Calculated properties

DFT-r2SCAN predicts that an H on metal at an O vacancy holding one H (charge -1; with two electrons trapped on metals) in a-Ga-Zn-O (cation ratio Ga:Zn = 2:1) (remark: such values missed their lab check, which had only other elements; a learned potential made the glass; some sites may ionize in a larger cell; some sites include a lasting rearrangement of the glass) has a mean magnitude of the ²H quadrupolar coupling constant C_Q over 26 sites of 0.071 MHz, a min. absolute ²H QCC (C_Q, 26 sites) of 0.035 MHz, a ²H quadrupole coupling e²qQ/h (C_Q), largest magnitude among 26 sites of 0.093 MHz, a 1σ width of the distribution of ²H quadrupolar coupling (C_Q) magnitudes over 26 sites of 0.017 MHz, a size of the quadrupole coupling C_Q of ²H, mean over the 5 sites where it's bonded to 1 Ga of 0.075 MHz and a size of the quadrupole coupling C_Q of ²H, mean over the 8 sites where it's bonded to 2 Ga of 0.074 MHz.

HSE06 on r²SCAN geometries predicts that a hydroxyl's H at two interstitial H from a split H2 (charge 0) in a-In-Zn-O (cation ratio In:Zn = 2:1) (remark: such values missed their lab check, which had only other elements; a learned potential made the glass) has a mean magnitude of the ²H quadrupolar coupling constant C_Q over 4 sites of 0.216 MHz, a min. absolute ²H QCC (C_Q, 4 sites) of 0.173 MHz, a ²H quadrupole coupling e²qQ/h (C_Q), largest magnitude among 4 sites of 0.272 MHz and a 1σ width of the distribution of ²H quadrupolar coupling (C_Q) magnitudes over 4 sites of 0.041 MHz.